Task: estimate the rev-vdW-DF2 result for SnGeCSi₉ (space group Cm, #8) (remark: doubtful: it includes the strain energy of another functional's geometry).
Answer: alloy formation enthalpy from the Cm parent compounds SnGe₂Si₉ and SnC₂Si₉ 3.874 meV per atom